Calculations on a two-dimensional (2D) nanosheet of Hf₂ZrSe₄Te₂ (Cm) (2L) with DFT-LDA yield a density of states within about 0.2 eV of the Fermi level of 0.146 states/eV per atom.
With DFT (PBEsol), we obtain for the (100) facet of USbTe (P4/nmm) (4.2 Å thick) a density of states within about 0.2 eV of the Fermi level of 2.535 states/eV per atom, a spin polarisation near the Fermi level of 94.16 % and a largest spin moment on one atom of 2.421 μB.
With vdW-DF-C09, we obtain for the (010) facet of Ti₃Ir₂CuGaAl₂ (Amm2) (12.4 Å thick) a density of states within about 0.2 eV of the Fermi level of 0.704 states/eV per atom.
Calculations on Ag₂PdSn (P6̄m2) with DFT-LDA yield a density of states within about 0.2 eV of the Fermi level of 0.488 states/eV per atom and a mean Fermi velocity of 7.173 10⁵ m/s.
Calculations on the (010) facet of Ru₂AgCu₃ (Amm2) (5.0 Å thick) with HISS yield a density of states within about 0.2 eV of the Fermi level of 0.413 states/eV per atom.
Calculations on the (100) facet of PdNiAu₆ (I4/mmm) (10.1 Å thick) with HISS (remark: doubtful) yield a density of states within about 0.2 eV of the Fermi level of 0.198 states/eV per atom.
Calculations on the (110) surface of TiVFeCo (F-43m) (6.1 Å film) with BEEF-vdW yield a density of states within about 0.2 eV of the Fermi level of 0.968 states/eV per atom, a spin polarisation near the Fermi level of 14.47 % and a largest spin moment on one atom of 0.997 μB.
Calculations on the (100) surface of BaPdSn3 (I4mm) (4.9 Å film) with hybrid DFT (HSE06) yield a density of states within about 0.2 eV of the Fermi level of 0.678 states/eV per atom.
Calculations on the (010) surface of LaY2Ni4Zn2 (C2/m) (6.2 Å film) with DFT (r2SCAN) yield a density of states within about 0.2 eV of the Fermi level of 0.676 states/eV per atom.
With DFT (PBEsol), we obtain for the (010) surface of NiGeP3 (Cc) (5.3 Å film) a density of states within about 0.2 eV of the Fermi level of 0.530 states/eV per atom.
With DFT (r2SCAN), we obtain for a slab cut parallel to the (001) plane of Sr₂PdIn₂ (about 11 Å thick, orientation given in the ordered crystal's axes, with tin in place of the outermost indium) a density of states within about 0.2 eV of the Fermi level of 0.469 states/eV per atom.
With r²SCAN+SOC, we obtain for the (100) facet of CaRh₂GaSi (P4/nmm) (4.1 Å thick) a density of states within about 0.2 eV of the Fermi level of 0.630 states/eV per atom.
With DFT (r2SCAN), we obtain for the (010) facet of Ca₆O₅F (C2/m) (5.1 Å thick) a density of states within about 0.2 eV of the Fermi level of 0.259 states/eV per atom.
With DFT (r2SCAN), we obtain for the (110) surface of Zr4NiZn3 (P4/mmm) (11.5 Å film) a density of states within about 0.2 eV of the Fermi level of 0.963 states/eV per atom.
Calculations on IrRhZnSn (F4̄3m) with r²SCAN+SOC yield a density of states within about 0.2 eV of the Fermi level of 0.507 states/eV per atom and a mean Fermi velocity of 3.948 10⁵ m/s.
Calculations on the (100) surface of PtSn2 (P21/c) (12.1 Å film) with r²SCAN-L yield a density of states within about 0.2 eV of the Fermi level of 0.495 states/eV per atom.